Simulation summary

Within r2SCAN+U+rVV10, BiNi₂AlO₆ (P2₁/c, No. 14) is found to have a max. atomic moment of 1.50 μB, a volume magnetization μ0M of 0.23 T, a magnitude of the spin polarisation P at the Fermi energy of 99 % and an energy of the lowest non-ferromagnetic order relative to the ferromagnetic state of 9 meV per magnetic atom.